DFT results

K2NaZnB5O10 in C2/c by r2SCAN meta-GGA => dNN(B–O) 1.33 Å, dNN(Zn–O) 1.95 Å, dNN(Na–O) 2.42 Å, dNN(K–O) 2.61 Å
Rb2Ni3Te4 in Fmmm, #69 by r2SCAN+rVV10 => dNN(Ni–Te) 2.49 Å, dNN(Rb–Te) 3.76 Å
CsNI in C2/m, #12 by r2SCAN+rVV10 => minimum N–N interatomic distance 1.09 Å, dNN(Cs–N) 3.59 Å, dNN(Cs–I) 3.79 Å
Hf2Ti5In5 in C2/m, #12 by r2SCAN meta-GGA => minimum Ti–Ti interatomic distance 2.89 Å, dNN(Ti–In) 2.91 Å, dNN(Hf–In) 2.96 Å